First-principles data

[r2SCAN+rVV10] Cs3RbZn2Cl8 (P-3m1): nearest neighbours (Zn–Cl) = 2.20 Å, nearest neighbours (Rb–Cl) = 3.04 Å, nearest neighbours (Cs–Cl) = 3.28 Å
[r2SCAN meta-GGA] AlRuSc4 (F-43m): nearest neighbours (Sc–Ru) = 2.61 Å, nearest neighbours (Al–Al) = 2.85 Å, nearest neighbours (Sc–Al) = 3.03 Å
[r2SCAN+rVV10] Cs2BeZrSe4 (Fddd): nearest neighbours (Be–Se) = 2.31 Å, nearest neighbours (Zr–Se) = 2.50 Å, nearest neighbours (Cs–Se) = 3.63 Å
[r2SCAN meta-GGA] Ba20RhRu11O48 (Pm): nearest neighbours (Ru–O) = 1.85 Å, nearest neighbours (Rh–O) = 2.02 Å, nearest neighbours (Ba–O) = 2.51 Å